When PdGeS$_4$ (P2/m, no. 10) (at 4 GPa) is calculated with LDA, the lowest q = 0 optical phonon frequency ν$_{opt}$ (minus sign if imaginary) is 122.0 cm^-1.

We ran GGA-PBEsol on ScZrRhCu (F$\bar{4}$3m, no. 216) (+1.5% biaxial strain in the (001) plane) and found that its lowest q = 0 optical phonon frequency ν$_{opt}$ (minus sign if imaginary) is 81.49 cm^-1.

We ran LDA on stibnite Sb$_2$S$_3$ (Pnma, no. 62) and found that its lowest q = 0 optical phonon frequency ν$_{opt}$ (minus sign if imaginary) is 27.74 cm^-1.

When FrYO$_2$ (P6$_3$/mmc, no. 194) is calculated with r2SCAN+D3(BJ)-ATM, the lowest q = 0 optical phonon frequency ν$_{opt}$ (minus sign if imaginary) is 34.24 cm^-1, the average electronic part of the relative permittivity is 4.040, the directionally averaged long-wavelength refractive index is 2.010 and the double refraction (n$_e$ − n$_o$) is -0.064.

When CaPdAg$_4$ (F$\bar{4}$3m, no. 216) is calculated with GGA-PBEsol, the lowest q = 0 optical phonon frequency ν$_{opt}$ (minus sign if imaginary) is 36.19 cm^-1.

When MoCo$_2$ (Immm, no. 71) (+3% biaxial strain in the (001) plane) is calculated with r²SCAN, the lowest q = 0 optical phonon frequency ν$_{opt}$ (minus sign if imaginary) is 138.9 cm^-1.

We ran HSE on CaRhAl$_4$Si$_2$ (P4/mmm, no. 123) and found that its lowest q = 0 optical phonon frequency ν$_{opt}$ (minus sign if imaginary) is 102.6 cm^-1.

When Al₄TeSeS₂ (R3m) (pressure: 1 GPa) is calculated with r2SCAN+D3(BJ), the lowest q = 0 optical phonon frequency ν$_{opt}$ (minus sign if imaginary) is 26.49 cm^-1.

We ran HSE06+D3(BJ) on 2H-TaS2 (P63/mmc) (+3% uniaxial strain along [1-100], other dimensions held) and found that its lowest q = 0 optical phonon frequency ν$_{opt}$ (minus sign if imaginary) is 32.79 cm^-1.

When V$_2$Mn (I4/mmm, no. 139) is calculated with HISS, the lowest q = 0 optical phonon frequency ν$_{opt}$ (minus sign if imaginary) is 274.3 cm^-1.

We ran HSE on Na$_2$GeN$_2$ (I4/mmm, no. 139) (+1.5% biaxial strain in the (100) plane, other dimensions held) and found that its lowest q = 0 optical phonon frequency ν$_{opt}$ (minus sign if imaginary) is 99.68 cm^-1.

When Mg2AuAs (Fm-3m) is calculated with optB88-vdW, the lowest q = 0 optical phonon frequency ν$_{opt}$ (minus sign if imaginary) is 56.14 cm^-1.

We ran HSE on LiHSe (Cc, no. 9) (+1.6% uniaxial strain along [001]) and found that its lowest q = 0 optical phonon frequency ν$_{opt}$ (minus sign if imaginary) is 78.47 cm^-1.

When CsRbK2ZnSb2 (R3m) (on the lattice of CsRbK2ZnAs2) is calculated with PET-OMat-S (machine-learned potential), the lowest q = 0 optical phonon frequency ν$_{opt}$ (minus sign if imaginary) is 12.35 cm^-1.

We ran CHGNet 0.3.0 (machine-learned potential) on Fe$_7$Al$_2$ (P$\bar{3}$m1, no. 164) and found that its lowest q = 0 optical phonon frequency ν$_{opt}$ (minus sign if imaginary) is 66.52 cm^-1.

When InGaAlSb$_3$ (Pmm2, no. 25) is calculated with r²SCAN, the lowest q = 0 optical phonon frequency ν$_{opt}$ (minus sign if imaginary) is 38.02 cm^-1, the average lattice thermal conductivity at 300 K is 15.43 W/m·K and the direction-averaged lattice contribution to the thermal conductivity at 300 K with every element isotopically pure is 15.56 W/m·K.

When In$_3$AlSbAs$_3$ (Pmm2, no. 25) is calculated with r²SCAN, the lowest q = 0 optical phonon frequency ν$_{opt}$ (minus sign if imaginary) is 52.16 cm^-1.

We ran GGA-PBEsol on K$_2$LaYO$_4$ (P2/m, no. 10) (+3.38% shear strain between [010] and [001]) and found that its lowest q = 0 optical phonon frequency ν$_{opt}$ (minus sign if imaginary) is 85.92 cm^-1, its average electronic part of the relative permittivity is 3.705 and its directionally averaged long-wavelength refractive index is 1.925.

When NaMoTl$_2$F$_6$ (Fm$\bar{3}$m, no. 225) is calculated with PET-OMat-S (machine-learned potential), the lowest q = 0 optical phonon frequency ν$_{opt}$ (minus sign if imaginary) is -38.40 cm^-1.

We ran HSE on CaMnF6 (R-3) (+0.5% biaxial strain in the (0001) plane) and found that its lowest q = 0 optical phonon frequency ν$_{opt}$ (minus sign if imaginary) is 53.41 cm^-1.

We ran PET-OMat-S (machine-learned potential) on Ta$_3$MoN$_2$ (P3m1, no. 156) and found that its lowest q = 0 optical phonon frequency ν$_{opt}$ (minus sign if imaginary) is 39.12 cm^-1.

We ran r²SCAN on AgCu (P4/mmm) and found that its lowest q = 0 optical phonon frequency ν$_{opt}$ (minus sign if imaginary) is 143.4 cm^-1.

When LuInV$_2$O$_8$ (I$\bar{4}$m2, no. 119) is calculated with HSE, the lowest q = 0 optical phonon frequency ν$_{opt}$ (minus sign if imaginary) is 56.82 cm^-1.

When CuZn$_2$AlTe$_4$ (I$\bar{4}$2m, no. 121) is calculated with r²SCAN, the lowest q = 0 optical phonon frequency ν$_{opt}$ (minus sign if imaginary) is 59.75 cm^-1, the average lattice thermal conductivity at 300 K is 11.36 W/m·K, the 300 K lattice thermal conductivity (LTC) transverse to the c axis is 11.38 W/m·K, the c-axis κ$_{lat}$ at 300 K is 11.32 W/m·K and the direction-averaged lattice contribution to the thermal conductivity at 300 K with every element isotopically pure is 11.68 W/m·K.

We ran r²SCAN on VCrNi$_8$ (P4/m, no. 83) and found that its lowest q = 0 optical phonon frequency ν$_{opt}$ (minus sign if imaginary) is 162.4 cm^-1.

We ran MACE-MPA-0 (machine-learned potential) on Nd$_3$SiN (Pm$\bar{3}$m, no. 221) and found that its lowest q = 0 optical phonon frequency ν$_{opt}$ (minus sign if imaginary) is 58.13 cm^-1.

When Y$_3$AsTe$_2$ (P$\bar{3}$m1, no. 164) is calculated with PET-OMat-S (machine-learned potential), the lowest q = 0 optical phonon frequency ν$_{opt}$ (minus sign if imaginary) is 80.56 cm^-1.

We ran GGA-PBEsol on Cu$_4$ZnGe$_2$ (P4/mmm, no. 123) and found that its lowest q = 0 optical phonon frequency ν$_{opt}$ (minus sign if imaginary) is 32.14 cm^-1.

We ran GGA-PBEsol on Al$_5$P$_3$As$_2$ (C2, no. 5) (on the lattice of Ga5P3As2) and found that its lowest q = 0 optical phonon frequency ν$_{opt}$ (minus sign if imaginary) is 121.7 cm^-1, its average electronic part of the relative permittivity is 8.752 and its directionally averaged long-wavelength refractive index is 2.958.

When Ba$_2$NF (R$\bar{3}$m, no. 166) (at 2 GPa) is calculated with GGA-PBEsol, the lowest q = 0 optical phonon frequency ν$_{opt}$ (minus sign if imaginary) is 32.72 cm^-1.

When Ca$_2$Co$_2$BSi (Immm, no. 71) (-3% biaxial strain in the (100) plane) is calculated with r²SCAN, the lowest q = 0 optical phonon frequency ν$_{opt}$ (minus sign if imaginary) is 107.9 cm^-1.

We ran r²SCAN on BaCaAg$_2$AsP (C2/m, no. 12) and found that its lowest q = 0 optical phonon frequency ν$_{opt}$ (minus sign if imaginary) is 55.07 cm^-1.